Computed values

scandium titanium nitride (Sc₃TiN₄) (space group R-3m), (01-18) facet by DFT (r2SCAN) → surface energy 1.37 J/m²
TiNb4Mo3 (space group Pmmm), (011) surface by DFT (r2SCAN) → surface energy 2.72 J/m²
CsCl-type GdZn, (111) facet by DFT (r2SCAN) → surface energy 1.19 J/m²
scandium iridium aluminum boride (Sc₂Ir₅AlB₂) (space group P4/mbm), (310) facet by DFT (r2SCAN) → surface energy 2.71 J/m²
Bi4Sb3S (space group Pm), (10-2) surface by r2SCAN+rVV10 → surface energy 0.41 J/m²
6H-Ba₃ZnSb₂O₉, (11-20) facet by DFT (r2SCAN) → surface energy 0.96 J/m²
thorium tungsten silicide (ThWSi₂) (space group Pnma), (011) facet by r2SCAN+rVV10 → surface energy 1.96 J/m²
chalcopyrite CdGeP2 (space group I-42d), (102) surface by r2SCAN+rVV10 → surface energy 0.88 J/m²
barium phosphide (Ba₃P₂) (space group I-42d), (101) facet by DFT (r2SCAN) (remark: may be polar) → surface energy 0.51 J/m²
scandium oxide (Sc₄O) (space group P2/m), (11-1) facet by DFT (r2SCAN) → surface energy 1.19 J/m²
RuBe₇Ge₈As₁₆ (space group P1), (1-20) facet by DFT (r2SCAN) → surface energy 0.84 J/m²
iridium zinc boride (Ir₄ZnB₃) (space group Pmmm), (001) facet by DFT (r2SCAN) → surface energy 1.54 J/m²